First-principles data

According to PBE+U, orthorhombic ZrGeO4 (Cmmm, orthorhombic) has a hole mass (harmonic mean over directions) of 1.768 m_e, a shear modulus (Hill average) of 102.6 GPa, a Young's modulus (Hill average) of 262.6 GPa, a Poisson's ratio (Hill average) of 0.280 and a longitudinal speed of sound in a polycrystal of 7.809 km/s.
According to GFN1-xTB (tight binding), Si2CGe (I-42d) (-1% biaxial strain in the (001) plane) (remark: doubtful) has a hole mass (harmonic mean over directions) of 1.410 m_e.
According to GGA-PBEsol, CaPbPt3O8 (R3m) has a hole mass (harmonic mean over directions) of 1.359 m_e.
At the LDA level, InGa3Se3S (P3m1) shows a hole mass (harmonic mean over directions) of 0.191 m_e.
According to GLLB-SC, hexagonal BiBr3 (P6322, hexagonal) (biaxial ε∥ = -1.5%, (0001) plane) has a hole mass (harmonic mean over directions) of 1.672 m_e.
At the GGA-PBEsol level, B-Nb2O5 (C2/c) (-1.6% uniaxial strain along [010]) shows a hole mass (harmonic mean over directions) of 3.209 m_e, an energy relative to the unstrained cell of 1.408 meV/atom and a uniaxial stress, positive in tension of -2.349 GPa.
According to r²SCAN, SnSi3O8 (C2/m) has a hole mass (harmonic mean over directions) of 1.331 m_e.
Experimentally, GaP (cubic, F-43m) has a hole mass of 0.6 m_e. At the GGA-PBE level, wurtzite GaP (P63mc) shows a hole mass (harmonic mean over directions) of 0.241 m_e.
At the GGA-PBEsol level, Y2ScInN4 (P2/m) shows a hole mass (harmonic mean over directions) of 0.396 m_e, a shear modulus (Hill average) of 110.6 GPa, a Young's modulus (Hill average) of 275.3 GPa, a Poisson's ratio (Hill average) of 0.245 and a longitudinal speed of sound in a polycrystal of 7.241 km/s.
According to mBJ, orthorhombic Ba3Ti2SnO9 (Cmmm, orthorhombic) (remark: doubtful) has a hole mass (harmonic mean over directions) of 1.512 m_e.
At the GGA-PBEsol level, trigonal Cs3Bi2Br9 (+1.5% [1-100] uniaxial strain) shows a hole mass (harmonic mean over directions) of 1.165 m_e, an energy relative to the unstrained cell of 0.359 meV/atom and a uniaxial stress, positive in tension of 0.199 GPa.
At the GGA-PBEsol level, monoclinic YScAl2N4 (C2, monoclinic) shows a hole mass (harmonic mean over directions) of 0.410 m_e and an energy relative to the Pmm2 order with 46% unlike pairs of 13.61 meV/atom.
According to vdW-DF, tetragonal Ba2CaWO6 (I4/m, tetragonal) (biaxial ε∥ = -1.5%, (110) plane) (remark: doubtful) has a hole mass (harmonic mean over directions) of 2.259 m_e.
At the GGA-PBEsol level, orthorhombic CdZnHf4O10 (Amm2, orthorhombic) (at the lattice parameters of CdZnGe4O10) shows a hole mass (harmonic mean over directions) of 1.433 m_e.
At the r²SCAN+rVV10 level, orthorhombic Hf3ZrO8 (Amm2, orthorhombic) (+0.8% [100] uniaxial strain) (remark: doubtful) shows a hole mass (harmonic mean over directions) of 1.196 m_e.
According to LDA, NaLuS2 (R-3m) has a hole mass (harmonic mean over directions) of 0.458 m_e.
At the GGA-PBE level, trigonal MgCdZn2O4 (P3m1, trigonal) shows a hole mass (harmonic mean over directions) of 0.556 m_e.
According to GGA-PBE, orthorhombic GaAlP2 (Pmc21, orthorhombic) (+1.2% [001] uniaxial strain) has a hole mass (harmonic mean over directions) of 0.329 m_e, an energy relative to the unstrained cell of 1.444 meV/atom and a uniaxial stress, positive in tension of 1.886 GPa.
At the GGA-PBE level, tetragonal Hf3TiO8 (I-42m, tetragonal) (+1.2% [110] uniaxial strain) shows a hole mass (harmonic mean over directions) of 1.686 m_e, an energy relative to the unstrained cell of -0.050 meV/atom and a uniaxial stress, positive in tension of -0.040 GPa.
At the r²SCAN+rVV10 level, scheelite-type NaReO4 (biaxial ε∥ = +1.2%, (001) plane) shows a hole mass (harmonic mean over directions) of 3.175 m_e.
According to optB88-vdW, monoclinic MgVAsO6 (Cm, monoclinic) (pressure: 1.5 GPa) has a hole mass (harmonic mean over directions) of 2.100 m_e.
At the revPBE+D3(BJ) level, rhombohedral Cs2O (R-3m, rhombohedral) (shear strain of +3% between the [0001] and [1-100] directions) (remark: doubtful: it relaxed to a cell whose proportions differ from the given one's by over 8%) shows a hole mass (harmonic mean over directions) of 2.659 m_e, an energy relative to the unstrained cell of 0.247 meV/atom and a shear stress of 0.067 GPa.
According to r²SCAN, GeSiS2Se2 (P1) (P1 order with 58% unlike pairs) (remark: doubtful) has a hole mass (harmonic mean over directions) of 0.701 m_e.
At the GGA-PBE level, trigonal ScAlN2 (P3m1, trigonal) shows a hole mass (harmonic mean over directions) of 4.956 m_e.